Al2Ni (Fm-3m); HSEsol; volume: 14.6 Å³/atom
SeS (selenium monosulfide) (P1), +1% (001) biaxial strain; r2SCAN+D3(BJ) (remark: doubtful: it relaxed to a cell whose proportions differ from the given one's by over 8%); volume: 26.4 Å³/atom
La5As4Bi (I4/mmm); revTPSS; volume: 30.5 Å³/atom
Mo15Ti (Pm-3m); HISS+SOC; volume: 15.3 Å³/atom